* Hf2Zr2SnS10 in P-3m1, +1.5% biaxial strain in the (0001) plane, other dimensions held: r²SCAN+rVV10 electron effective mass m* 0.65 m₀
* MnHfO3 in R3c: DFT (LDA) (remark: not the ground state; doubtful) electron effective mass m* 2.91 m₀
* Cd2ZnSeTe2 in Imm2: DFT (LDA) electron effective mass m* 0.06 m₀
* ZrPCl in P-4m2, at 1 GPa: DFT (PBEsol) electron effective mass m* 0.20 m₀
* GaAl3P3As in R3m, +1.2% uniaxial strain along [0001]: DFT (LDA) electron effective mass m* 0.33 m₀
* K2Zn6O7 in P42/mnm: mBJ electron effective mass m* 0.40 m₀
* In2GaAlO6 in P-6m2: PBE+D3 electron effective mass m* 0.24 m₀
* In3GaS6 in R3, -3% biaxial strain in the (0001) plane: DFT (r2SCAN) electron effective mass m* 0.12 m₀